PtPdGeSi in P21/m
functional: LDA
electronic DOS in a window of about ±0.2 eV centered on the Fermi energy: 0.255 states/eV per atom

lithium iron arsenide(100) surface in P4/nmm, 3.8 Å film
functional: revPBE
remark: doubtful: it includes the strain energy of another functional's geometry
surface energy γ: 0.9 J m⁻²

Mg2Cd6S3Se5 in Cm
functional: HSE06
calculated VBM–CBM gap: 1.9 eV

epsilon-elemental iron
functional: PBE
remark: doubtful
lattice parameter a: 2.458 Å
c: 3.886 Å
D_calc: 9.123 g/cm^3
mean nearest-neighbour distance: 2.406 Å
minimum interatomic distance: 2.406 Å
expt.: Fe (Fe I, Im-3m): density 7.84 g/cm³

TaMoS3Se in P3m1, neutral Mo_S (site 1 of 3), 24-atom cell
functional: PBE
electronic DOS in a window of about ±0.4 eV centered on the Fermi energy: 0.235 states/eV per atom

Al4TeSeS2 in P3m1, neutral Al vacancy (site 1 of 4), 32-atom cell
functional: HSE06
calculated maximum bandgap in the neighbourhood of the Fermi energy: 0.769 eV
calculated gap between the highest occupied and lowest unoccupied levels: 0.000 eV
largest single-site spin moment (m_max): 0.091 μB

4H-tin(IV) sulfide
functional: PBE+D3(BJ)
ΔEf: -0.5 eV atom⁻¹
expt.: SnS2 (P-3m1): formation enthalpy -40 kcal/mol (298 K)

indium(III) arsenide, slab cut parallel to the (110) plane, about 9 Å thick, with N for the outermost As
functional: PBE
calculated VBM–CBM gap: 0.2 eV

MoRu(11-20) surface in P-6m2, 5.5 Å film
functional: PBE
electronic DOS in a window of about ±0.2 eV centered on the Fermi energy: 1.143 states/eV per atom

Zn6TeSO4 in Cm
functional: PW91
CBM effective mass: 0.12 mₑ

WIrO4(100) surface in Cmmm, 9.8 Å film
functional: r2SCAN
work function Φ: 5.6 eV

Ti2HfCN2 in P3m1
functional: MACE-MPA-0 (machine-learned potential)
bulk elastic modulus: 275 GPa

Ag4In7Bi in Amm2
functional: MACE-MPA-0 (machine-learned potential)
ΔEf: 0.0 eV atom⁻¹

Cs2RbI3 in I4/mmm, (110) surface, 3.8 Å film
functional: HSE06@PBE
ionisation energy: 6.0 eV

TaTi3Si4 in Pmmm, neutral Ti vacancy (site 3 of 3), 32-atom cell, from the pure elements
functional: PBE
remark: doubtful: it includes the strain energy of another functional's geometry
defect formation enthalpy ΔHf: 1.7 eV

Mg5CdO6 in C2/m
functional: PBE
atomic volume: 10 A^3/atom